r2SCAN-D4/SMD//B3LYP-D4 with 12 explicit outer waters predicts that the aqueous equilibrium [Cd(H2O)7]²⁺ + HPO4²⁻ ⇌ [Cd(HPO4)(H2O)5] + 2 H2O (ligand, in any protonation state: phosphate) (remark: the same calculation in ωB97M-V/SMD missed its lab check; the method's mean absolute error on like measurements is 1.9 log units) has a base-10 logarithm of the binding constant K at 25 °C of 4.6.
ωB97M-V/SMD//B3LYP-D4 with no outer waters predicts that aqueous complex formation ([Sn(H<sub>2</sub>O)<sub>5</sub>]^2+ + C<sub>2</sub>O<sub>4</sub>^2- = [Sn(C<sub>2</sub>O<sub>4</sub>)(H<sub>2</sub>O)<sub>2</sub>] + 3 H<sub>2</sub>O) (ligand, in any protonation state: oxalate) (remark: this method missed its lab check; the method's mean absolute error on like measurements is 8.1 log units) has a base-10 logarithm of the binding constant K at 25 °C of 21.3 and a Δ<sub>r</sub>G⦵(25 °C) of -121.7 kJ/mol.
LC-ωPBE-D3(BJ)/SMD//B3LYP-D4 with no outer waters predicts that aqueous complex formation ([Fe(H<sub>2</sub>O)<sub>6</sub>]^2+ + C<sub>3</sub>H<sub>2</sub>O<sub>4</sub>^2- = [Fe(C<sub>3</sub>H<sub>2</sub>O<sub>4</sub>)(H<sub>2</sub>O)<sub>4</sub>] + 2 H<sub>2</sub>O) (ligand, in any protonation state: malonate) (remark: the same calculation in ωB97M-V/SMD missed its lab check; the method's mean absolute error on like measurements is 8.8 log units) has a base-10 logarithm of the binding constant K at 25 °C of 13.2.
ωB97M-V/SMD//B3LYP-D4 with 12 explicit outer waters plus a DLPNO-CCSD(T) correction found without them gives [Cd(NH<sub>2</sub>OH)(H<sub>2</sub>O)<sub>5</sub>]²⁺ + NH<sub>2</sub>OH = [Cd(NH<sub>2</sub>OH)<sub>2</sub>(H<sub>2</sub>O)<sub>5</sub>]²⁺ (aqueous) (ligand, in any protonation state: hydroxylamine) (remark: the same calculation in ωB97M-V/SMD missed its lab check; the method's mean absolute error on like measurements is 2.3 log units) a base-10 logarithm of the binding constant K at 25 °C of -0.2.
LC-ωPBE-D3(BJ)/SMD//B3LYP-D4 with no outer waters gives the aqueous equilibrium [Co(H2O)6]²⁺ + C2H2O2S²⁻ ⇌ [Co(C2H2O2S)(H2O)4] + 2 H2O (ligand, in any protonation state: thioglycolate) (remark: the same calculation in ωB97M-V/SMD missed its lab check; the method's mean absolute error on like measurements is 8.8 log units) a base-10 logarithm of the binding constant K at 25 °C of 23.9.
ωB97M-V/SMD//B3LYP-D4 with no outer waters predicts that [Ga(H<sub>2</sub>PO<sub>4</sub>)(H<sub>2</sub>O)<sub>5</sub>]²⁺ + H<sub>2</sub>PO<sub>4</sub>⁻ = [Ga(H<sub>2</sub>PO<sub>4</sub>)<sub>2</sub>(H<sub>2</sub>O)<sub>4</sub>]⁺ + H<sub>2</sub>O (aqueous) (ligand, in any protonation state: phosphate) (remark: this method missed its lab check; the method's mean absolute error on like measurements is 8.1 log units) has a base-10 logarithm of the binding constant K at 25 °C of 10.6 and a Δ<sub>r</sub>G⦵(25 °C) of -60.8 kJ/mol.
LC-ωPBE-D3(BJ)/SMD//B3LYP-D4 with no outer waters gives the formation of the neutral aqueous complex [VOF<sub>2</sub>(H<sub>2</sub>O)<sub>3</sub>] from [VOF(H<sub>2</sub>O)<sub>4</sub>]⁺ and F⁻ with release of H<sub>2</sub>O (remark: the same calculation in ωB97M-V/SMD missed its lab check; the method's mean absolute error on like measurements is 8.8 log units) a base-10 logarithm of the binding constant K at 25 °C of 17.9.
ωB97M-V/SMD//B3LYP-D4 with 12 explicit outer waters gives the aqueous ligand substitution [CoCl<sub>4</sub>(H<sub>2</sub>O)<sub>2</sub>]⁻ + Cl⁻ → [CoCl<sub>5</sub>(H<sub>2</sub>O)]²⁻ + H<sub>2</sub>O (remark: this method missed its lab check; the method's mean absolute error on like measurements is 1.8 log units; a closed shell was kept, though an open one is lower; a species may have a lower form) a base-10 logarithm of the binding constant K at 25 °C of -5.7 and a Δ<sub>r</sub>G⦵(25 °C) of 32.7 kJ/mol.
r2SCAN-D4/SMD//B3LYP-D4 with 12 explicit outer waters predicts that the aqueous ligand exchange [Mn(H<sub>2</sub>O)<sub>6</sub>]²⁺ + Cl⁻ → [MnCl(H<sub>2</sub>O)<sub>5</sub>]⁺ + H<sub>2</sub>O (remark: the same calculation in ωB97M-V/SMD missed its lab check; the method's mean absolute error on like measurements is 1.9 log units) has a base-10 logarithm of the binding constant K at 25 °C of -0.3.
ωB97M-V/C-PCM//B3LYP-D4 with no outer waters gives the displacement of 2 H<sub>2</sub>O from [Pd(H<sub>2</sub>O)<sub>4</sub>]²⁺(aq) by C<sub>2</sub>H<sub>4</sub>NO<sub>2</sub>⁻(aq) to form [Pd(C<sub>2</sub>H<sub>4</sub>NO<sub>2</sub>)(H<sub>2</sub>O)<sub>2</sub>]⁺(aq) (ligand, in any protonation state: glycinate) (remark: the same calculation in ωB97M-V/SMD missed its lab check; a structure keeps a stray imaginary mode) a base-10 logarithm of the binding constant K at 25 °C of 36.2.
r2SCAN-D4/SMD//B3LYP-D4 with no outer waters gives the aqueous equilibrium [VF3(H2O)3] + F⁻ ⇌ [VF4(H2O)2]⁻ + H2O (remark: the same calculation in ωB97M-V/SMD missed its lab check; the method's mean absolute error on like measurements is 8.8 log units) a base-10 logarithm of the binding constant K at 25 °C of 13.7.
r2SCAN-D4/SMD//B3LYP-D4 with 12 explicit outer waters gives the complexation reaction [Cu(CH<sub>2</sub>N<sub>5</sub>)(H<sub>2</sub>O)] + CH<sub>2</sub>N<sub>5</sub>⁻ → [Cu(CH<sub>2</sub>N<sub>5</sub>)<sub>2</sub>]⁻ + H<sub>2</sub>O in water (ligand, in any protonation state: 5-aminotetrazolate) (remark: the same calculation in ωB97M-V/SMD missed its lab check; the method's mean absolute error on like measurements is 1.9 log units) a base-10 logarithm of the binding constant K at 25 °C of 7.0.
r2SCAN-D4/SMD//B3LYP-D4 with no outer waters gives [Co(H<sub>2</sub>O)<sub>6</sub>]²⁺ + C<sub>6</sub>H<sub>5</sub>O⁻ = [Co(C<sub>6</sub>H<sub>5</sub>O)(H<sub>2</sub>O)<sub>5</sub>]⁺ + H<sub>2</sub>O (aqueous) (ligand, in any protonation state: phenolate) (remark: the same calculation in ωB97M-V/SMD missed its lab check; the method's mean absolute error on like measurements is 8.8 log units) a base-10 logarithm of the binding constant K at 25 °C of 9.5.
ωB97M-V/C-PCM//B3LYP-D4 with no outer waters gives the reaction of [Hg(NH<sub>3</sub>)<sub>2</sub>(H<sub>2</sub>O)<sub>3</sub>]²⁺ with NH<sub>3</sub> in water to give [Hg(NH<sub>3</sub>)<sub>3</sub>(H<sub>2</sub>O)<sub>2</sub>]²⁺ and H<sub>2</sub>O (remark: the same calculation in ωB97M-V/SMD missed its lab check) a base-10 logarithm of the binding constant K at 25 °C of 4.1.
ωB97M-V/SMD//B3LYP-D4 with 12 explicit outer waters gives the aqueous equilibrium [Ru(H2O)6]³⁺ + C10H12N2O8⁴⁻ ⇌ [Ru(C10H12N2O8)(H2O)]⁻ + 5 H2O (ligand, in any protonation state: ethylenediaminetetraacetate) (remark: this method missed its lab check; the method's mean absolute error on like measurements is 1.8 log units; a structure keeps a stray imaginary mode) a base-10 logarithm of the binding constant K at 25 °C of 42.8 and a Δ<sub>r</sub>G⦵(25 °C) of -244.4 kJ/mol.
PBE0-D3(BJ)/SMD//B3LYP-D4 with no outer waters predicts that the aqueous equilibrium [Al(C6H4O2)(H2O)4]⁺ + C6H4O2²⁻ ⇌ [Al(C6H4O2)2(H2O)2]⁻ + 2 H2O (ligand, in any protonation state: catecholate) (remark: the same calculation in ωB97M-V/SMD missed its lab check; the method's mean absolute error on like measurements is 8.8 log units) has a base-10 logarithm of the binding constant K at 25 °C of 32.7.